## Cl2Cs2F4Pt (100) surface (I4/mmm), 10.4 Å thick layer
HSE12 results
theoretical smallest direct gap: 4.161 eV

## ordered Zr0.5Ti0.5Se2 (P2/m), Li on the Ti site, 1 out of 4
optB88-vdW results
density of states within about 0.4 eV of the Fermi level: 0.434 states/eV per atom

## C2SiTa (P-4m2), Nb on the Ta site, 1 out of 8
PBEsol results
density of states within about 0.4 eV of the Fermi level: 0.282 states/eV per atom

## N6Y5Zr (C2/m), B on the N site (site 1 of 2), 1 out of 18
r2SCAN+D3(BJ) results
density of states within about 0.4 eV of the Fermi level: 0.124 states/eV per atom

## La2Y4Li5Ag (I4/mmm)
PET-OMat-S (machine-learned potential) results
shear modulus (Hill average): 13.86 GPa
Young's modulus (Hill average): 36.39 GPa
highest zone-centre vibration of the computed cell: 320.1 cm⁻¹
energy of mixing from LaY2Ag3 and LaY2Li3 in the P4/mmm structure: -9.726 meV/atom
Poisson's ratio (Hill average): 0.313
longitudinal speed of sound in a polycrystal: 3.547 km/s

## Ag2Br6Ru (R-3)
BEEF-vdW results
bulk modulus: 14 GPa

## V3Se4 (C2/m), (010) surface, 6.7 Å film
r2SCAN results
remark: not the ground state; doubtful: this method may have relaxed the cell to another structure than the given one
surface energy: 0.8 J/m²

## Zr3N4 (R-3m), P substituting for N (3-fold site), 1 in 28
PBEsol results
substitution energy: 1.9 eV

## Ag3CaGa3 (010) surface (P2_1/m), 4.4 Å thick layer
HSE12s results
work function: 3.9 eV

## AlFe4W (F-43m), Sn on the Al site, 1 out of 4
PBEsol+DMFT results
largest lasting moment of a d shell in the paramagnet: 0.968 μB
largest instantaneous moment of a d shell: 2.015 μB

## Mo2ReS9TeW2 (Cm)
LDA results
density of states within about 0.4 eV of the Fermi level: 0.375 states/eV per atom
largest spin moment on one atom: 0.001 μB

## tetragonal perovskite barium metatitanate, S on the O site (next to 1 Ti), 4.17% S doping
PBEsol results
theoretical widest gap near the Fermi level: 1.704 eV
theoretical gap between filled and empty levels: 1.704 eV
measured: undoped BaTiO3 (tetragonal, P4mm): band gap 3.2 eV